compound  space group  method  largest atomic spin magnetic moment [μ_B]
C12H16Cl2CuN4O2  P-1, #2  r²SCAN+D3(BJ)  0.604